First-principles data

HISS predicts that N_i near the SiO$_2$/Si$_3$N$_4$ interface (amorphous SiO$_2$ layer, 1.2 Å away from interface 1, bonded to 1 nitrogen when the charge is +3 and to 3 silicon when it is -3) (remark: one site in one model; shallow levels aren't counted; includes a wider rearrangement of the stack; its rebonding leaves an atom further out short of a bond; the defect moves or rebonds away from this site; its depth differs with its charge) has a stable charge with the Fermi level at the VBM of amorphous Si3N4 of 2 e and a stable charge with the Fermi level at the CBM of amorphous Si3N4 of -3 e.